When SrCa2MgRh (P4/mmm) is calculated with r²SCAN, the absorption of a small sphere in water (400 to 700 nm) is 35 μm²/μm³ and the absorption of a small sphere in water (700 to 1350 nm) is 8.8 μm²/μm³. When wurtzite-stannite SnHgAg2S4 is calculated with r²SCAN+rVV10, the mean Bader basin volume (Ag) is 22.3 Å³, the mean Bader basin volume (Hg) is 24.8 Å³, the mean Bader basin volume (Sn) is 18.7 Å³ and the mean Bader basin volume (S) is 26.6 Å³. When rhombohedral Pt7Ca2BaB2 (R-3m) is calculated with r²SCAN, the reflectance (450 nm) is 49 %, the reflectance (550 nm) is 55 %, the reflectance (633 nm) is 60 % and the reflectance (650 nm) is 61 %. We ran r²SCAN+rVV10 on orthorhombic USm2Se5 (Pnma) and found that its electrons per atom (filled shells, Sm 5d) is 1.8, its electrons per atom (filled shells, U 6d) is 2.4, its electrons per atom (filled shells, U 5f) is 2.9, its band centre from the valence band top (filled shells, U 5f) is -0.96 eV, its electrons per atom (filled shells, Se 4p) is 4.5 and its band centre from the valence band top (filled shells, Se 4p) is -3.02 eV. When rhombohedral Bi3Au8Sr (R3m) is calculated with r²SCAN, the interband ε2 (3 eV) is 17 and the interband ε2 (5 eV) is 6.4. We ran r²SCAN+rVV10 on orthorhombic AgLiK2Se2 (Ibam) and found that its distance to the next valence band is 0.11 eV. When orthorhombic Zn8Ir2Ni (Immm) is calculated with r²SCAN, the states at the Fermi level per eV per atom of its element (Ni 3d) is 0.45, the states at the Fermi level per eV per atom of its element (Ir 5d) is 0.40 and the states at the Fermi level per eV per atom of its element (Zn 3d) is 0.008. When tetragonal Sn12MgLa3 (P4/mmm) is calculated with r²SCAN, the interband ε2 (3 eV) is 12 and the interband ε2 (5 eV) is 5.3.